First-principles data

| Formula | Symmetry | System | Method | Result | lab value |
|---|---|---|---|---|---|
| Ba2Ca3Al3Ge4 | P-62m, #189 | - | r2SCAN meta-GGA | magnitude of e²qQ/h at the Ca site 0.650 MHz; highest nuclear quadrupole resonance frequency of calcium 0.139 MHz; EFG tensor eigenvalue Vzz for Al -0.88 ×10²¹ V/m²; EFG asymmetry parameter η at the Al site 0.89; magnitude of e²qQ/h at the Al site 3.11 MHz; highest nuclear quadrupole resonance frequency of aluminum 0.838 MHz | - |
| Sc6RhIr5 | Cmmm, #65 | - | r2SCAN meta-GGA | worst-axis ρ0λ 29.7 ×10⁻¹⁶ Ω m² | - |
| C22H36CdN6O10S4 | P-1, #2 | - | r2SCAN+rVV10 | carbon 2p occupation number per atom 2.7; barycentre of the filled part of the C 2p band referenced to the valence band edge Ev -5.63 eV; oxygen 2p occupation number per atom 4.5; barycentre of the filled part of the O 2p band referenced to the valence band edge Ev -3.54 eV; sulfur 3p occupation number per atom 4.4; barycentre of the filled part of the S 3p band referenced to the valence band edge Ev -1.67 eV | - |
| RbKPaCl6 | P-31c, #163 | - | r2SCAN+rVV10 | Pa–Cl nearest-neighbor distance 2.65 Å; K–Cl nearest-neighbor distance 3.11 Å; Rb–Cl nearest-neighbor distance 3.25 Å | - |
| Mo2AsS2 | P2_1/m, #11 | - | r2SCAN meta-GGA | mean imaginary part of the interband dielectric function from 800 to 2500 nm 14 | - |
| SrIrF6 | Fm-3m, #225 | - | r2SCAN meta-GGA | bandgap pressure coefficient αP -15.4 meV/GPa; theoretical bandgap volume deformation potential αV 0.80 eV; theoretical logarithmic volume derivative of the minimum direct bandgap 0.80 eV; fractional change in magnetic moment per fractional change in volume 0.03; bulk modulus −V(∂P/∂V) 52.3 GPa | - |
| Cs2AgCu2F7 | I4/mmm, #139 | - | HSE06 hybrid DFT | theoretical Eg 2.90 eV | - |
| Zr3Mo | Imm2, #44 | - | r2SCAN meta-GGA | modulus of elasticity in shear 44.8 GPa; Young modulus 119 GPa; transverse contraction ratio 0.32; calculated density 7.28 g/cm³; bulk modulus −V(∂P/∂V) 112 GPa; A^U 0.20 | - |
| Ba2UNbO6 | C2/m, #12 | - | r2SCAN+U | theoretical energy gap including spin-orbit interaction 0.00 eV | - |
| MgNiZn | Imma, #74 | - | r2SCAN meta-GGA | EFG tensor eigenvalue Vzz for Mg 0.44 ×10²¹ V/m²; EFG asymmetry parameter η at the Mg site 0.57; magnitude of e²qQ/h at the Mg site 2.14 MHz; highest nuclear quadrupole resonance frequency of magnesium 0.608 MHz; EFG tensor eigenvalue Vzz for Ni -5.00 ×10²¹ V/m²; EFG asymmetry parameter η at the Ni site 0.02 | - |
| MgIr2In4 | R-3m, #166 | - | r2SCAN meta-GGA | average Mg Bader charge 1.46 e; average Ir Bader charge -1.68 e; average In Bader charge 0.48 e | - |
| YScGe2 | Pmc2_1, #26 | - | r2SCAN meta-GGA | R(450 nm) 44 %; R(550 nm) 45 %; R(633 nm) 41 %; R(650 nm) 41 % | - |
| RhIrZn6 | Pmm2 | - | r2SCAN meta-GGA | bare Drude plasma energy 5.21 eV; lowest unscreened intraband plasma energy over electric-field directions 4.15 eV; energy of the lowest-lying plasmon 15.63 eV; −ε1/ε2 at 633 nm 0.15; solar absorptance αs (opaque) 39 %; visible transmittance T_vis at a film thickness of 10 nm 25 % | - |
| AlCl3·6H2O | R-3c | - | r2SCAN+rVV10 | energy spacing of the two uppermost valence bands 0.08 eV | - |
| KSc(SeO3)2 | P6_3mc, #186 | - | r2SCAN meta-GGA | oxygen 2p occupation number per atom 4.9; barycentre of the filled part of the O 2p band referenced to the valence band edge Ev -2.49 eV | - |
| TiNi4Si2 | P42/mnm | - | r2SCAN meta-GGA | average Bader volume per Ti atom 10.5 Å³; average Bader volume per Ni atom 11.9 Å³; average Bader volume per Si atom 12.7 Å³ | - |
| Ba2PtZn3Ge4 | P-4m2 | - | r2SCAN meta-GGA | Pt–Ge nearest-neighbor distance 2.59 Å; Zn–Ge nearest-neighbor distance 2.59 Å; Ba–Zn nearest-neighbor distance 3.44 Å | - |
| Ca2Ni3IrSi4 | P-4m2, #115 | - | r2SCAN meta-GGA | Fermi-level density of states g(EF) in the presence of SOC 0.36 per eV per atom; cohesive energy with SOC 5.02 eV atom⁻¹ | - |
| FeRuP4 | P2/m | - | r2SCAN meta-GGA | theoretical direct band gap 0.84 eV | - |
| Pb5Bi17O23(PO4)5 | Cm | - | r2SCAN meta-GGA | E_hull 11 meV per atom; E_coh per atom 4.39 eV atom⁻¹; calculated density 8.22 g/cm³; E_form (SOC) -1.517 eV atom⁻¹ | - |
| La3IrAu | Cmcm, #63 | - | r2SCAN meta-GGA | worst-axis ρ0λ 28.5 ×10⁻¹⁶ Ω m² | - |
| ZrP2S6 | Fdd2 | - | r2SCAN+rVV10 | average Zr Bader charge 2.19 e; average P Bader charge 1.33 e; average S Bader charge -0.81 e | - |
| Cu2Cr3TaS8 | Pmma, #51 | - | HSE06 hybrid DFT | theoretical Eg 0.00 eV | - |
| MnNi2Rh | I-4m2, #119 | - | r2SCAN meta-GGA | Mn-3d N(EF) per eV per Mn atom 0.47; Ni-3d N(EF) per eV per Ni atom 1.06; Rh-4d N(EF) per eV per Rh atom 0.97 | - |
| Rb2FeBr4 | P-1, #2 | - | r2SCAN+U+rVV10 | Fe–Br nearest-neighbor distance 2.43 Å; Rb–Br nearest-neighbor distance 3.38 Å | - |
| NiAl2S4 | Imma | - | r2SCAN meta-GGA | hole effective mass along the b axis 0.31 m0; mh* along c 1.2 m0; a-axis hole mass mh,a 13 m0 | - |
| rock-salt PbSe | Fm-3m | - | r2SCAN+rVV10 | bandgap pressure coefficient αP -62.9 meV/GPa; theoretical bandgap volume deformation potential αV 3.42 eV; theoretical logarithmic volume derivative of the minimum direct bandgap 3.42 eV; bulk modulus −V(∂P/∂V) 54.4 GPa | pressure slope of the gap = -86 meV/GPa (300 K, direct gap), bulk modulus = 54.1 GPa (298 K) |
| Pd8Sb2As | C2/m, #12 | - | r2SCAN meta-GGA | average Pd Bader charge -0.17 e; average Sb Bader charge 0.61 e; average As Bader charge 0.16 e | - |
| Ni6IrZn2 | C2/m, #12 | 193Ir nuclear gamma resonance (NGR) spectrum | r2SCAN meta-GGA | Ir Mössbauer shift δ (w.r.t. Ir metal) 1.27 mm/s | - |
| RbNbV2O8 | Pnma, #62 | - | r2SCAN meta-GGA | theoretical direct band gap 2.98 eV | - |
| Cr2NiRh6 | Fmmm, #69 | - | r2SCAN meta-GGA | EFG tensor eigenvalue Vzz for Cr -1.88 ×10²¹ V/m²; EFG asymmetry parameter η at the Cr site 0.16; magnitude of e²qQ/h at the Cr site 6.83 MHz; highest nuclear quadrupole resonance frequency of chromium 3.43 MHz; EFG tensor eigenvalue Vzz for Ni -2.65 ×10²¹ V/m²; EFG asymmetry parameter η at the Ni site 0.02 | - |
| MnNi4Zn3 | R-3m | - | r2SCAN meta-GGA | total magnetic moment per atom 0.68 μB per atom | - |